Computed values

Calculations on Hf2InP (P63/mmc) with DFT-r2SCAN yield a net spin moment of 0.00 μB/atom.
With DFT-r2SCAN, we obtain for In2Se2S (P61) an ε_elec from r2SCAN of 6.42.
Calculations on monoclinic CdZnGa3As3S2 (Cm) with HSEsol yield a net spin moment of 0.00 μB/atom.
Calculations on cubic Cs3NaAg2Si3Te9 (P213) with r2SCAN+rVV10 yield a shear modulus μ of 4 GPa and an E of 11 GPa.
Calculations on cubic Ti8N7 (Fm-3m) with anisotropic Eliashberg theory in PBEsol yield a critical temperature within the anisotropic Migdal–Eliashberg formalism of 18.8 K.
Calculations on hexagonal LiCu (P6/mmm) with DFT-r2SCAN yield a cell volume per atom of 15.6 Å^3/atom.
With DFT-r2SCAN, we obtain for monoclinic CsNbO3 (P21/c) a shear modulus μ of 17 GPa and an E of 46 GPa.
Calculations on orthorhombic Zr2Co2SnTe (Pmc21) with r2SCAN+rVV10 yield a Λ50 at 300 K (phonon BTE, r2SCAN) of 43.7 nm and a 4-phonon to total scattering rate ratio for heat-carrying modes (phonon BTE, r2SCAN, 300 K) of 3.7 %.
Calculations on 8H-SiC with G0W0 from r2SCAN yield a calculated smallest direct gap from G0W0 with spin-orbit coupling of 4.80 eV and a calculated offset of the smallest direct gap above the band gap in G0W0 with SOC of 1.28 eV.
Calculations on cubic Fe7Ge (Im-3m) with DFT-PBEsol yield an electron-phonon resistivity at 300 K along the direction of highest conductivity of 28.96 micro-ohm cm, an average transport spin polarization P (phonon scattering only) of 62 %, a magnitude of the mean spin polarization P of the phonon-limited conductivity of 62 % and a largest phonon-limited transport spin polarisation along any direction of 62 %.
With DFT-r2SCAN, we obtain for tetragonal Dy2MgPd2 (P4/mbm) a volumetric mass density of 8.52 g/cc, an energy above the convex hull of competing phases of -1 meV per atom and a density of states at the Fermi level of 0.68 per eV per atom.
With r2SCAN+rVV10, we obtain for La8Mg2P3S6 (R-3m) a volumetric mass density of 5.12 g/cc, an energy above the convex hull of competing phases of 28 meV per atom, an atomisation energy per atom of 5.57 eV per atom and a density of states at the Fermi level of 0.44 per eV per atom.
Calculations on NiBe7 (Fm-3m) (spin-orbit: if heavy) with r2SCAN with the coupling to phonons yield a γ (r2SCAN, with SOC correction if any) of 5.68 mJ/(mol K²).
With DFT-r2SCAN, we obtain for rhombohedral ZrNb3O6 (R-3) (temperature: 300, grain: 50) a LTC in the direction of easiest heat flow at 300 K from the phonon Boltzmann equation at the r2SCAN level of 13.82 W/m·K, an isotopically pure average lattice thermal conductivity at 300 K (r2SCAN, BTE) of 12.30 W/m·K, a 4-phonon to total scattering rate ratio for heat-carrying modes (phonon BTE, r2SCAN, 300 K) of 2.5 %, a Λ50 at 300 K (phonon BTE, r2SCAN) of 119.1 nm, a κ_lat along the a axis at 300 K from the phonon Boltzmann equation in r2SCAN of 11.49 W/m·K and a r2SCAN lattice thermal conductivity κL in the b direction at 300 K from the phonon Boltzmann equation of 11.49 W/m·K.
Calculations on NaLiAu4 (F-43m) with DFT-r2SCAN yield a hyperbolic bandwidth of 0.00 eV, a C* value in CIELAB colour space of 16, a lightness in CIE L*a*b* colour space of 79, a colour coordinate a* of 16, a CIELAB b* of 0.0 and a lowest principal plasma energy of 5.92 eV.
With r2SCAN+U+rVV10, we obtain for monoclinic ordered Cs0.25K0.75FeSiO4 (P21) a cell volume per atom of 15.1 Å^3/atom.